Computed values

crystal & symmetry & system & theory & result & measured \\
\hline
Bi$_{3}$O$_{7}$W & C2 & - & r²SCAN+U & largest atomic moment 0.38 μB; magnetisation 0.00 T; lead of parallel spins over the best other order -5 meV per magnetic atom & - \\
AgGe$_{2}$Te$_{3}$ & P-1 & - & r²SCAN+rVV10 & shear modulus 11 GPa; Young's modulus 30 GPa & - \\
rutile F$_{2}$Fe & P4$_{2}$/mnm & - & r²SCAN+U & formation energy -2.54 eV/atom & formation enthalpy -706 kJ/mol (298 K) \\
BaCu$_{2}$Te$_{2}$ & Pnma & (111) facet & r²SCAN & surface energy 0.44 J/m2 & - \\